Computed values

- Sr6ScCr(BO3)6 (R-3), at 300 K: r2SCAN+U κ_L,a 2.4 W/(m K), lattice thermal conductivity along the b axis 2.4 W/(m K), lattice part of the thermal conductivity along c 3.3 W/(m K)
- orthorhombic Gd₂OSe₂ (Pnma), calculated at 300 K: r2SCAN κ_L,a 1.3 W/(m K), lattice thermal conductivity along the b axis 4.9 W/(m K), lattice part of the thermal conductivity along c 2.4 W/(m K)